| Compound | Symmetry | Case | Method | Remark | ΔE_sub [eV] |
|---|---|---|---|---|---|
| triclinic TeSe3O | P1, No. 1 | Bi at the Se position (Bi_Se) (site 4 of 6), sublattice concentration 1/18 | TM | doubtful: it includes the strain energy of another functional's geometry | 0.7 |
| Ta2AuAl | P4/mmm | Hg substituting for Al, 1 in 8 | r²SCAN-L | doubtful: it includes the strain energy of another functional's geometry | 2.1 |
| trigonal HfTaS2Se2 | P3m1, No. 156 | Te at the S position (Te_S) (next to 3 Hf), sublattice concentration 1/8 | HSE06+D3(BJ) | doubtful: it includes the strain energy of another functional's geometry | 1.7 |
| orthorhombic LaGaO3 | Pnma | Y substituting for La, 1 in 8 | WC | doubtful: it includes the strain energy of another functional's geometry | 0.1 |
| monoclinic K2H2FeOF5 | C2/c, No. 15 | Sr at the K position (Sr_K), sublattice concentration 1/8 | r²SCAN+rVV10 | - | -2.8 |
| Cr3Si-type Nb3Al | - | Co at the Nb position (Co_Nb), sublattice concentration 1/24 | HSE06 hybrid DFT | - | 0.7 |
| Ta2As3P | C2/m | Pb substituting for As (8-fold site), 1 in 18 | DFT (PBEsol) | - | 2.3 |
| trigonal In6Se5S | P3m1, No. 156 | Cl at the S position (Cl_S), sublattice concentration 1/4 | rVV10 | - | 0.4 |
| orthorhombic CoNi3Ge2Si2 | Amm2, No. 38 | Pt at the Co position (Pt_Co), sublattice concentration 1/4 | r2SCAN meta-GGA | - | -0.5 |
| tetragonal LaAl3Si (lanthanum aluminum silicide) | I4mm, No. 107 | In at the Al position (In_Al) (5-fold site), sublattice concentration 1/15 | DFT (PBEsol) | - | 0.3 |
| orthorhombic Ti3SiO | Cmcm, No. 63 | N at the O position (N_O), sublattice concentration 1/6 | r2SCAN meta-GGA | - | 1.5 |
| 4H(b)-TaSe2 | - | S at the Se position (S_Se) (site 2 of 2), sublattice concentration 1/32 | r²SCAN+SOC | doubtful: it includes the strain energy of another functional's geometry | -0.6 |